formula & space group & theory & result \\
\hline
ZrNi15Sb4 & P4/mmm & r²SCAN & Zr 4d PDOS at E$_F$ (states/eV/Zr atom) 0.29; Ni 3d PDOS at E$_F$ (states/eV/Ni atom) 0.79; Sb 5s PDOS at E$_F$ (states/eV/Sb atom) 0.019; Sb 5p PDOS at E$_F$ (states/eV/Sb atom) 0.58 \\
orthorhombic F$_6$Ra$_2$Sr & Immm & r²SCAN & m$_e$* 0.46 m_e \\
hexagonal Sc$_3$Y & P6$_3$/mmc & r²SCAN & Y 4d PDOS at E$_F$ (states/eV/Y atom) 0.75; Sc 3d PDOS at E$_F$ (states/eV/Sc atom) 0.74 \\
monoclinic AgCdInSe$_3$ & Cm & r2SCAN+rVV10 & effective mass of electrons along the crystallographic b axis 0.055 m_e; effective electron mass at 19° to the c direction 0.082 m_e; m$_n$* at 19° to the bc-plane normal 0.085 m_e \\